[r2SCAN-D4/SMD//B3LYP-D4 with 12 explicit outer waters] acid dissociation [Pd(C₂H₄NO₂)(H₂O)₂]⁺ ⇌ [Pd(C₂H₄NO₂)(OH)(H₂O)] + H⁺ in water, ligand, in any protonation state: glycinate (remark: the same calculation in ωB97M-V/SMD missed its lab check; the method's mean absolute error on like measurements is 2.6 log units): acid dissociation exponent at 25 °C = 4.3
[DLPNO-CCSD(T)/CBS//B3LYP-D4 plus ωB97M-V/SMD solvation with no outer waters and a literature proton hydration energy] aqueous-phase deprotonation step [Sn(C₂H₄NO₂)(OH)₃(H₂O)] → [Sn(C₂H₄NO₂)(OH)₄]⁻ + H⁺, ligand, in any protonation state: glycinate (remark: the same calculation in ωB97M-V/SMD missed its lab check; the method's mean absolute error on like measurements is 4.4 log units): acid dissociation exponent at 25 °C = 5.6
[ωB97M-V/C-PCM//B3LYP-D4 with no outer waters and a literature proton hydration energy] the aqueous equilibrium [Ce(C2H5O7P2)(H2O)6] ⇌ [Ce(C2H4O7P2)(H2O)4]⁻ + 2 H2O + H⁺, ligand, in any protonation state: 1-hydroxyethane-1,1-diphosphonate (remark: the same calculation in ωB97M-V/SMD missed its lab check): acid dissociation exponent at 25 °C = 14.9
[DLPNO-CCSD(T)/CBS//B3LYP-D4 plus ωB97M-V/SMD solvation with no outer waters and a literature proton hydration energy] loss of H⁺ and H₂O from [Hg(CH₃N₅)(OH)(H₂O)₂]⁺ to give [Hg(CH₂N₅)(OH)(H₂O)] in water, ligand, in any protonation state: 5-aminotetrazolate (remark: the same calculation in ωB97M-V/SMD missed its lab check; the method's mean absolute error on like measurements is 4.4 log units): acid dissociation exponent at 25 °C = -1.2
[ωB97M-V/SMD//B3LYP-D4 with 12 explicit outer waters] aqueous-phase deprotonation step [Sc(C₆H₅O₇)(H₂O)₄] → [Sc(C₆H₅O₇)(OH)(H₂O)₃]⁻ + H⁺, ligand, in any protonation state: citrate (remark: this method missed its lab check; the method's mean absolute error on like measurements is 1.6 log units): acid dissociation exponent at 25 °C = 7.0, ΔG°_rxn(25 °C) = 39.7 kJ mol⁻¹
[r2SCAN-D4/SMD//B3LYP-D4 with 12 explicit outer waters] dissociation of aqueous [Sr(NH₂OH)(H₂O)₇]²⁺ into [Sr(NH₂OH)(OH)(H₂O)₆]⁺ and H⁺, ligand, in any protonation state: hydroxylamine (remark: the same calculation in ωB97M-V/SMD missed its lab check; the method's mean absolute error on like measurements is 2.6 log units): acid dissociation exponent at 25 °C = 11.9
[ωB97M-V/C-PCM//B3LYP-D4 with no outer waters and a literature proton hydration energy] aqueous-phase deprotonation step [Ag(CH₂N₅)(H₂O)] → [Ag(CH₂N₅)(OH)]⁻ + H⁺, ligand, in any protonation state: 5-aminotetrazolate (remark: the same calculation in ωB97M-V/SMD missed its lab check): acid dissociation exponent at 25 °C = 9.7
[ωB97M-V/SMD//B3LYP-D4 with 12 explicit outer waters] loss of H⁺ and H₂O from [Ru(C₂HO₄)(H₂O)₅]⁺ to give [Ru(C₂O₄)(H₂O)₄] in water, ligand, in any protonation state: oxalate (remark: this method missed its lab check; the method's mean absolute error on like measurements is 1.6 log units): acid dissociation exponent at 25 °C = 0.9, ΔG°_rxn(25 °C) = 5.1 kJ mol⁻¹
[r2SCAN-D4/SMD//B3LYP-D4 with no outer waters and a literature proton hydration energy] the aqueous equilibrium [Au(NO3)(H2O)] ⇌ [Au(NO3)(OH)]⁻ + H⁺, ligand, in any protonation state: nitrate (remark: the same calculation in ωB97M-V/SMD missed its lab check; the method's mean absolute error on like measurements is 4.0 log units): acid dissociation exponent at 25 °C = 2.3
[PBE0-D3(BJ)/SMD//B3LYP-D4 with 12 explicit outer waters] aqueous-phase deprotonation step [Fe(C₃H₂O₄)(H₂O)₄] → [Fe(C₃H₂O₄)(OH)(H₂O)₃]⁻ + H⁺, ligand, in any protonation state: malonate (remark: the same calculation in ωB97M-V/SMD missed its lab check; the method's mean absolute error on like measurements is 2.2 log units): acid dissociation exponent at 25 °C = 8.5
[PBE0-D3(BJ)/SMD//B3LYP-D4 with no outer waters and a literature proton hydration energy] acid dissociation [Cr(C₆H₄O₂)(H₂O)₄]⁺ ⇌ [Cr(C₆H₄O₂)(OH)(H₂O)₃] + H⁺ in water, ligand, in any protonation state: catecholate (remark: the same calculation in ωB97M-V/SMD missed its lab check; the method's mean absolute error on like measurements is 4.1 log units): acid dissociation exponent at 25 °C = 5.9
[ωB97M-V/C-PCM//B3LYP-D4 with no outer waters and a literature proton hydration energy] the aqueous equilibrium [Ce(C3H3O4)(OH)(H2O)6]²⁺ ⇌ [Ce(C3H2O4)(OH)(H2O)4]⁺ + 2 H2O + H⁺, ligand, in any protonation state: malonate (remark: the same calculation in ωB97M-V/SMD missed its lab check): acid dissociation exponent at 25 °C = -3.5
[ωB97M-V/C-PCM//B3LYP-D4 with no outer waters and a literature proton hydration energy] aqueous equilibrium [Co(C10H12N2O8)(H2O)]²⁻ ⇌ [Co(C10H12N2O8)(OH)]³⁻ + H⁺, ligand, in any protonation state: ethylenediaminetetraacetate (remark: the same calculation in ωB97M-V/SMD missed its lab check): acid dissociation exponent at 25 °C = 20.6
[PBE0-D3(BJ)/SMD//B3LYP-D4 with no outer waters and a literature proton hydration energy] Cd(C₂H₃O₂)(H₂O)₆+ = Cd(C₂H₃O₂)(OH)(H₂O)₃ + 2 H₂O + H+ (aqueous), ligand, in any protonation state: acetate (remark: the same calculation in ωB97M-V/SMD missed its lab check; the method's mean absolute error on like measurements is 4.1 log units): acid dissociation exponent at 25 °C = 8.0
[DLPNO-CCSD(T)/CBS//B3LYP-D4 plus ωB97M-V/SMD solvation with no outer waters and a literature proton hydration energy] dissociation of aqueous [Pd(C₂H₇NO)(H₂O)₂]²⁺ into [Pd(C₂H₆NO)(H₂O)₂]⁺ and H⁺, ligand, in any protonation state: ethanolamine (remark: the same calculation in ωB97M-V/SMD missed its lab check; the method's mean absolute error on like measurements is 4.4 log units): acid dissociation exponent at 25 °C = -0.3
[r2SCAN-D4/SMD//B3LYP-D4 with 12 explicit outer waters] loss of H⁺ and H₂O from [Y(C₂O₄)(H₂O)₇]⁺ to give [Y(C₂O₄)(OH)(H₂O)₅] in water, ligand, in any protonation state: oxalate (remark: the same calculation in ωB97M-V/SMD missed its lab check; the method's mean absolute error on like measurements is 2.6 log units): acid dissociation exponent at 25 °C = 4.6
[ωB97M-V/SMD//B3LYP-D4 with 12 explicit outer waters] reaction [Hg(C₂H₇NO)(H₂O)₃]²⁺ ⇌ [Hg(C₂H₇NO)(OH)]⁺ + 2 H₂O + H⁺ in aqueous solution, ligand, in any protonation state: ethanolamine (remark: this method missed its lab check; the method's mean absolute error on like measurements is 1.6 log units): acid dissociation exponent at 25 °C = 3.5, ΔG°_rxn(25 °C) = 19.9 kJ mol⁻¹
[r2SCAN-D4/SMD//B3LYP-D4 with 12 explicit outer waters] the aqueous equilibrium [La(C3H3O4)(H2O)8]²⁺ ⇌ [La(C3H2O4)(H2O)8]⁺ + H⁺, ligand, in any protonation state: malonate (remark: the same calculation in ωB97M-V/SMD missed its lab check; the method's mean absolute error on like measurements is 2.6 log units): acid dissociation exponent at 25 °C = -2.7
[ωB97M-V/SMD//B3LYP-D4 with no outer waters and a literature proton hydration energy] acid dissociation [Mn(H₃SiO₄)(H₂O)₅]⁺ ⇌ [Mn(H₃SiO₄)(OH)(H₂O)₄] + H⁺ in water, ligand, in any protonation state: silicate (remark: this method missed its lab check; the method's mean absolute error on like measurements is 4.1 log units): acid dissociation exponent at 25 °C = 9.7, ΔG°_rxn(25 °C) = 55.2 kJ mol⁻¹
[r2SCAN-D4/SMD//B3LYP-D4 with no outer waters and a literature proton hydration energy] aqueous-phase deprotonation step [WO(C₆H₄O₂)(C₆H₅O₂)(OH)] → [WO(C₆H₄O₂)₂(OH)]⁻ + H⁺, ligand, in any protonation state: catecholate (remark: the same calculation in ωB97M-V/SMD missed its lab check; the method's mean absolute error on like measurements is 4.0 log units): acid dissociation exponent at 25 °C = -2.2
[r2SCAN-D4/SMD//B3LYP-D4 with no outer waters and a literature proton hydration energy] deprotonation of [CeF₄(H₂O)₄] in water to give [CeF₄(OH)(H₂O)₂]⁻, H₂O and H⁺ (remark: the same calculation in ωB97M-V/SMD missed its lab check; the method's mean absolute error on like measurements is 4.0 log units): acid dissociation exponent at 25 °C = 7.0
[ωB97M-V/SMD//B3LYP-D4 with 12 explicit outer waters plus a DLPNO-CCSD(T) correction found without them] loss of H⁺ and H₂O from [Sn(C₂HO₄)(H₂O)₃]⁺ to give [Sn(C₂O₄)(H₂O)₂] in water, ligand, in any protonation state: oxalate (remark: the same calculation in ωB97M-V/SMD missed its lab check; the method's mean absolute error on like measurements is 1.9 log units): acid dissociation exponent at 25 °C = -2.6
[r2SCAN-D4/SMD//B3LYP-D4 with no outer waters and a literature proton hydration energy] solution-phase equilibrium [Hf(C₆H₄O₂)(H₂O)₆]²⁺ ⇌ [Hf(C₆H₄O₂)(OH)(H₂O)₄]⁺ + H⁺ + H₂O (solvent: water), ligand, in any protonation state: catecholate (remark: the same calculation in ωB97M-V/SMD missed its lab check; the method's mean absolute error on like measurements is 4.0 log units): acid dissociation exponent at 25 °C = -2.8
[ωB97M-V/SMD//B3LYP-D4 with no outer waters and a literature proton hydration energy] solution-phase equilibrium [Co(C₂HO₄)(H₂O)₅]²⁺ ⇌ [Co(C₂O₄)(H₂O)₄]⁺ + H⁺ + H₂O (solvent: water), ligand, in any protonation state: oxalate (remark: this method missed its lab check; the method's mean absolute error on like measurements is 4.1 log units): acid dissociation exponent at 25 °C = -13.4, ΔG°_rxn(25 °C) = -76.2 kJ mol⁻¹
[ωB97M-V/SMD//B3LYP-D4 with no outer waters and a literature proton hydration energy] deprotonation of [Ta(H₂PO₄)₂(OH)₃(H₂O)] in water to give [Ta(HPO₄)(H₂PO₄)(OH)₃]⁻, H₂O and H⁺, ligand, in any protonation state: phosphate (remark: this method missed its lab check; the method's mean absolute error on like measurements is 4.1 log units): acid dissociation exponent at 25 °C = -0.4, ΔG°_rxn(25 °C) = -2.1 kJ mol⁻¹
[ωB97M-V/SMD//B3LYP-D4 with 12 explicit outer waters] [Ca(C₂H₆O₇P₂)(H₂O)₅](aq) + H₂O ⇌ [Ca(C₂H₅O₇P₂)(H₂O)₆]⁻(aq) + H⁺(aq), ligand, in any protonation state: 1-hydroxyethane-1,1-diphosphonate (remark: this method missed its lab check; the method's mean absolute error on like measurements is 1.6 log units): acid dissociation exponent at 25 °C = 5.7, ΔG°_rxn(25 °C) = 32.3 kJ mol⁻¹
[r2SCAN-D4/SMD//B3LYP-D4 with no outer waters and a literature proton hydration energy] acid dissociation [Pt(C₅H₇O₂)(H₂O)₂]⁺ ⇌ [Pt(C₅H₇O₂)(OH)(H₂O)] + H⁺ in water, ligand, in any protonation state: acetylacetonate (remark: the same calculation in ωB97M-V/SMD missed its lab check; the method's mean absolute error on like measurements is 4.0 log units; a structure keeps a stray imaginary mode): acid dissociation exponent at 25 °C = 3.2
[ωB97M-V/SMD//B3LYP-D4 with 12 explicit outer waters] the aqueous equilibrium [Pb(C6H4O2)(H2O)2] ⇌ [Pb(C6H4O2)(OH)]⁻ + H2O + H⁺, ligand, in any protonation state: catecholate (remark: this method missed its lab check; the method's mean absolute error on like measurements is 1.6 log units): acid dissociation exponent at 25 °C = 10.4, ΔG°_rxn(25 °C) = 59.6 kJ mol⁻¹
[r2SCAN-D4/SMD//B3LYP-D4 with no outer waters and a literature proton hydration energy] reaction [Mg(C₆H₅O₇)(H₂O)₃]⁻(aq) ⇌ [Mg(C₆H₅O₇)(OH)(H₂O)₂]²⁻(aq) + H⁺(aq), ligand, in any protonation state: citrate (remark: the same calculation in ωB97M-V/SMD missed its lab check; the method's mean absolute error on like measurements is 4.0 log units): acid dissociation exponent at 25 °C = 14.9
[r2SCAN-D4/SMD//B3LYP-D4 with 12 explicit outer waters] acid dissociation [Pb(CH₂N₅)(H₂O)₄]⁺ ⇌ [Pb(CH₂N₅)(OH)(H₂O)₃] + H⁺ in water, ligand, in any protonation state: 5-aminotetrazolate (remark: the same calculation in ωB97M-V/SMD missed its lab check; the method's mean absolute error on like measurements is 2.6 log units): acid dissociation exponent at 25 °C = 5.2
[ωB97M-V/SMD//B3LYP-D4 with 12 explicit outer waters] solution-phase equilibrium [Cu(C₃H₄N₂)₂(H₂O)₄]²⁺ ⇌ [Cu(C₃H₄N₂)₂(OH)(H₂O)₂]⁺ + H⁺ + H₂O (solvent: water), ligand, in any protonation state: pyrazole (remark: this method missed its lab check; the method's mean absolute error on like measurements is 1.6 log units): acid dissociation exponent at 25 °C = 7.4, ΔG°_rxn(25 °C) = 42.4 kJ mol⁻¹
[PBE0-D3(BJ)/SMD//B3LYP-D4 with 12 explicit outer waters] the aqueous equilibrium [Cu(C10H12N2O8)]²⁻ + H2O ⇌ [Cu(C10H12N2O8)(OH)]³⁻ + H⁺, ligand, in any protonation state: ethylenediaminetetraacetate (remark: the same calculation in ωB97M-V/SMD missed its lab check; the method's mean absolute error on like measurements is 2.2 log units): acid dissociation exponent at 25 °C = 9.0